Task: estimate the RS-DDH result for BaN3Br in P21/m.
Answer: calculated bandgap energy 6.27 eV

Task: estimate the r2SCAN result for Y2CN2O2 in P-3m1, No. 164.
Answer: calculated bandgap energy 4.37 eV

Task: estimate the HSE06 result for a (110)-oriented La2AuP2O surface in C2/m, No. 12 (8.0 Å thick layer).
Answer: calculated bandgap energy 0.82 eV

Task: estimate the HSE06 result for Pb3CdSeTe3 in Amm2.
Answer: calculated bandgap energy 0.51 eV

Task: estimate the HISS result for a slab cut parallel to the (010) plane of cadmium germanium nitride (CdGeN2) (roughly 14 angstroms thick, using the ordered phase's crystallographic axes, outermost cadmium atoms replaced by mercury).
Answer: calculated bandgap energy 2.75 eV

Q: What does AM05 give for the (110) surface of BaPdS2 in Cmcm (11.3 Å film)?
A: The calculated bandgap energy is 0.53 eV.

Q: What does HISS give for Ag2RhAu in Cmmm, No. 65?
A: The calculated bandgap energy is 0.00 eV.

Task: estimate the HSE06 result for a (11-20)-oriented In4GaAs3Sb2 surface in R3m, No. 160 (4.4 Å thick layer).
Answer: calculated bandgap energy 1.97 eV